gaseous Ni(CO)2(NMe3), name: dicarbonyl(trimethylamine)nickel / ωB97X-D3(BJ) / stockholder (Hirshfeld) charge on Ni: -0.06 e / Hirshfeld charge per carbonyl ligand: -0.09 e / Hirshfeld charge on the trimethylamine ligand: 0.24 e
gaseous Ni(iPr-amd)⁻, singlet, rearranged, anion of: (N,N'-diisopropylacetamidinato)nickel / ωB97X-D3(BJ) (remark: lacks the spin-orbit correction) / stockholder (Hirshfeld) charge on Ni: -0.34 e
gaseous NiHF, name: fluorohydridonickel / ωB97X-D3(BJ) / stockholder (Hirshfeld) charge on Ni: 0.48 e / stockholder (Hirshfeld) charge on H: -0.13 e / stockholder (Hirshfeld) charge on F: -0.35 e / Hirshfeld ρs(Ni): 1.85 / Hirshfeld ρs(H): 0.04 / Hirshfeld ρs(F): 0.10
gaseous Ni(CO)3(SMe2)⁻, doublet, in loosely held pieces, anion of: tricarbonyl(dimethyl sulfide)nickel / ωB97X-D3(BJ) / stockholder (Hirshfeld) charge on Ni: -0.20 e / Hirshfeld ρs(Ni): 0.10